Simulation summary

crystal  symmetry  measured  theory  result
SrNiGe  #62  -  DFT (r2SCAN)  density 5.38 g/cm³; energy above competing phases -32 meV/atom; cohesive energy 3.99 eV/atom; states at Fermi level 0.54 per eV per atom
TbAl₄  #74  TbAl4 (phase not stated): density = 4.661 g/cm³ (X-ray density)  DFT (r2SCAN)  density 4.70 g/cm³; energy above competing phases 10 meV/atom; states at Fermi level 0.23 per eV per atom
SrRh₂Ge₂  #139  -  DFT (r2SCAN)  density 7.64 g/cm³; energy above competing phases -110 meV/atom; cohesive energy 4.94 eV/atom; states at Fermi level 0.27 per eV per atom
Cs₂MgSiCl₆  #225  -  r²SCAN+rVV10  density 3.29 g/cm³; energy above competing phases 169 meV/atom; cohesive energy 3.46 eV/atom